We ran r2SCAN meta-GGA on TaAl3 (I4/mmm) (D022 structure, in biaxial tension in (001), equal strains in the plane, free along its normal) and found that its biaxial modulus (at small strain) is 351 GPa.